DFT results

- neutral Ga atom interacting with a neutral Lu atom in vacuum, lowest electronic state found, head-on collision, vs. center-of-mass energy: scalar-relativistic ωB97M-V (remark: not checked against measurements) turning-point distance for a collision energy of 1000 eV 0.655 Å, turning-point distance for a collision energy of 3000 eV 0.479 Å
- N dangling bond (backed by two Si) with added H near the interface of SiO2 on Si3N4, 3.7 Å from interface 2 on the amorphous Si3N4 side: HSE06 (remark: one site in one model; the defect moves or rebonds away from this site; a lower structure may be missing; not checked against measurements) Eb(H) at EF = EV of a-Si3N4 (vs. free H atom, Eb > 0 means bound) 3.74 eV
- amorphous InGaZnO4 of low density (4.75 g/cm³), In atom (bonded to 6 O at 2.02 to 2.57 Å), defect-free, quenched sample 3: r2SCAN with semicore states (remark: such values missed their lab check, which had only other elements; a learned potential made the glass) nuclear quadrupole interaction constant C_Q(¹¹⁵In) -241 MHz
- Nb-substituted InGaZnO4 (R3m, 11.1% of the Ga sublattice, 1.4×10²¹ cm⁻³), crystal with separate Ga and Zn layers, neutral dopants in a periodic supercell, undoped r2SCAN lattice parameters, Cs site symmetry, without SOC: r²SCAN (remark: the same calculation in HSE06 missed its lab check; another form is close in energy, and other methods may prefer it) EF relative to the VB edge 3.126 eV, doping-induced increase in optical bandgap 1.384 eV, electron optical effective mass 0.491 m_e, bare plasma energy 1.96 eV
- unmodified cobalt (0001), ordered monolayer of the phosphonic acid C4H11O3P (R-PO(OH)2 → RPO3* + H2, R = butyl): BEEF-vdW on rev-vdW-DF2 geometries (remark: not checked against measurements; a small difference, which magnifies errors) ΔE_rxn per additional molecule for a coverage change from 3.17 to 3.81 nm⁻² (exothermic if negative) 1.3 eV, ΔE_rxn per additional molecule for a coverage change from 3.81 to 4.76 nm⁻² (exothermic if negative) -3.2 eV
- gaseous RhCl(CO)3, name: tricarbonylchlororhodium: r2SCAN-D4//ωB97X-D3(BJ) (remark: not checked against measurements) ionization energy without geometry relaxation 9.29 eV, AIE 9.23 eV, VEA 1.33 eV, adiabatic electron affinity 1.85 eV, E(neutral) − E(anion) at the anion's equilibrium geometry 2.62 eV
- amorphous TiO2 with 4.1 OH per nm², (1-ethyl-1,4-cyclohexadiene)(ethylbenzene)ruthenium adsorbed, 1.46 nm² cell, gas at 10 Pa: transition-state theory on r2SCAN+rVV10 (remark: not checked against measurements; crowded by its periodic images; one patch of a glass that a learned potential made) log10 θeq of the intact molecule at 250 °C, neglecting reactions -1.7
- gas-phase dissociative electron attachment e⁻ + Si(NMe2)2 → Si(NMe2)⁻ + NMe2: r2SCAN-D4//ωB97X-D3(BJ) (remark: not checked against measurements; a ground state's spin is unsure) reaction threshold energy from thermochemistry at 0 K 2.96 eV
- gas-phase dissociative electron attachment e⁻ + Ru(allyl)Br(CO)2 → Ru(allyl)(CO)2 + Br⁻: ωB97M-V//ωB97X-D3(BJ) (remark: not checked against measurements) reaction threshold energy from thermochemistry at 0 K -0.71 eV
- non-crystalline SiC hydrogenated to 42 at.% H (cell formula Si40C44H60), one Ne atom, in a ring of 9 Si and 9 C atoms at the bottleneck of a single cell, with a closest contact of 2.05 Å (Ne–H), centered 1.67 Å from the nearest atom in the unperturbed amorphous structure: r2SCAN+rVV10 (remark: not checked against measurements; the glass is a bond-switching model) activation energy of permeability (peak of the lowest-barrier path across the glass, gas-phase reference) 0.90 eV, diffusion barrier (highest point on the lowest-barrier path through the glass, relative to the lowest-energy site) 1.04 eV, permeation-barrier zero-point correction ΔE_ZPE 0.03 eV
- the gas-phase dissociative ionization e⁻ + CMe4 → CH2tBu⁺ (rearranged) + H + 2 e⁻, parent molecule: neopentane: B2GP-PLYP-D3(BJ)//ωB97X-D3(BJ) (remark: this method's mean absolute error is over its lab check's limit) reaction threshold energy from thermochemistry at 0 K 10.71 eV
- amorphous In-Ga-Zn-O (In:Ga:Zn = 2:1:1), O atom (bonded to 2 In and 1 Ga; 3.00 Å from the defect) at an O vacancy (charge 0; the missing O was bonded to 3 In and 1 Ga; nearest metals In at 1.8 Å, Ga at 1.9 Å, In at 2.6 Å, In at 3.4 Å and In at 3.6 Å): r²SCAN (remark: such values missed their lab check; a learned potential made the glass) ¹⁷O quadrupolar coupling constant C_Q 4.38 MHz, asymmetry parameter of the nuclear quadrupole interaction 0.38
- MoOCl3(a) + SiH3(a) → MoOCl2(a) + SiH3Cl(a) on a Mo(110) surface: r2SCAN+rVV10//rev-vdW-DF2 (remark: this method puts whole depositions too far uphill) energy change of the surface reaction, each species adsorbed on its own 0.74 eV
- an O vacancy near the interface of HfO2/SiO2 on Si(001), 2.6 Å into the amorphous SiO2 from interface 1, the upper (001) face of Si against SiO2, total charge 0, reaction: among the atoms of Si-Si + HF, a step that breaks F-H and forms Hf-O, O-Hf, Si-H and Si-F: r²SCAN (remark: one path at one site in one model; a more direct path may be much lower; the reactants have a lower arrangement; not checked against measurements) forward energy barrier 0.71 eV
- a-Si3N4 with 4.3 NH2/nm² and 4.3 NH/nm², bis(ethylbenzene)molybdenum adsorbed on a full inhibitor layer of butanal (bound by butanal → C4H8O*; 0.9 per nm²), 1.16 nm² supercell: HSE06-D3(BJ)//r2SCAN+rVV10 (remark: not checked against measurements; crowded by its periodic images; one patch of a glass that a learned potential made; the slab has a lower form) non-dissociative adsorption energy (negative if bound) -1.27 eV
- wurtzite Al0.67Sc0.33N alloyed with B at 8.33% of the cation sites, (0001) epitaxial film, +1% biaxial strain, alloy modeled by one Al28Sc16B4N48 SQS: PBEsol (remark: the same calculation in r2SCAN+rVV10 missed its lab check) high-frequency relative permittivity ε∞ perpendicular to c 5.61, ε∞ (E ∥ c) 5.95
- Mo(cyclo[CCHCHCHCH]) adsorbed on Mo/N-terminated β-Mo2N(001): r2SCAN+rVV10//rev-vdW-DF2 (remark: the same calculation in rev-vdW-DF2 missed its lab check) formation energy referenced to solid Mo and gas-phase CH4 and H2 6.23 eV
- amorphous In-Ga-Zn-O (In:Ga:Zn = 2:1:2), O atom (bonded to 1 Ga and 2 Zn; to 1 In and 2 Zn without the defect; 2.68 Å from the defect) at interstitial H (charge -1; as a hydroxyl; nearest metals Ga at 2.5 Å, Ga at 2.6 Å, Zn at 2.7 Å, Zn at 2.7 Å and Zn at 3.0 Å): r²SCAN (remark: not checked against measurements; a learned potential made the glass; it may ionize in a larger cell; metals trap two of the electrons, and in HSE06 such forms are almost never as stable as charge +1; includes a lasting rearrangement of the glass; without the cell's charged background, about 0.2 eV higher per unit of positive charge; with the core hole its sign may differ) ΔEB(O 1s, initial state) with respect to the pristine-film O average -0.52 eV, defect-induced initial-state shift in the O 1s binding energy of the same atom -0.41 eV
- B-tantalum pentoxide, point defect Pd_i: r2SCAN with HSE06 band edges (remark: a lower state may be missing; less sure for a partly filled d or f shell; the host's gap is unsure) transition level ε(3+/2+) measured from the VBM 2.14 eV, transition level ε(3+/2+) measured down from the CBM 2.60 eV
- gas-phase reaction InMe2(tBu) → InHMe2 + Me2C=CH2: PBE0-D3(BJ) (remark: not checked against measurements) enthalpy of activation, ΔH‡, at T = 298 K for one step 147.6 kJ mol⁻¹, entropy change from reactants to transition state at 298 K and 1 bar, one step -32 J/(mol K)
- bare Ru(0001) slab, reaction [C6H15O3Si]* + Hf(OtBu)4 → OtBu* + [C6H15O3Si]Hf(OtBu)3* (Hf(OtBu)4 = tetrakis(tert-butoxo)hafnium) at a full inhibitor layer of trimethoxy(propyl)silane (bound by Si(nPr)(OMe)3 → SiC6H15O3* + ½ H2; 1.9 per nm²), less one molecule per cell,, 1.57 nm² surface unit cell, gas-phase pressure of 10 Pa: transition-state theory on r2SCAN+rVV10 (remark: not checked against measurements; an unconfirmed saddle; other bonds change too; with estimated vibrations) log10 of the site-normalised net rate (s⁻¹) at 150 °C, parallel reactions not considered -16.9, log10 of the site-normalised net rate (s⁻¹) at 250 °C, parallel reactions not considered -14.7, log10 of the site-normalised net rate (s⁻¹) at 350 °C, parallel reactions not considered -13.2
- oxygen vacancy in amorphous In–Zn–O (In:Zn = 1:3), 153-atom cell, configuration 2: HISS (remark: a learned potential made the glass; not checked against measurements) EC − ε(+2/0) with each charge state at its lowest-energy site -0.48 eV
- 4H-silicon carbide (P6_3mc), B_C–F_i center, ground-state configuration in each charge state: HSE06 (remark: not checked against measurements) ΔV_rel (q = +2, EF = EV) 13.2 Å3, V_rel (q = +2, EF = CBM) 14.0 Å3, formation energy shift per percent of tensile biaxial (001) strain, q = +2, at EF = EV -501 meV/%, rate of change of the formation energy with uniaxial-stress tensile strain along [100], q = +2, Fermi energy at the valence band edge, lowest value over orientations -217 meV/%, maximum strain derivative of the defect formation energy over orientations, uniaxial tension along [100], charge state +2, Fermi level at the VBM -161 meV/%
- first intermediate in the aqueous cleavage of the Si-Ge bond of SiH2F-GeH3 (a cluster model of SiGe) by water, 3 further explicit waters, in pure water, associative path; at this point: adduct: B3LYP-D4/C-PCM Si–Ge_LG distance (LG: leaving group) 2.408 Å, d(Si–O) of the new bond 1.875 Å, angle between the newly bound group and the leaving group at the reaction center 89 °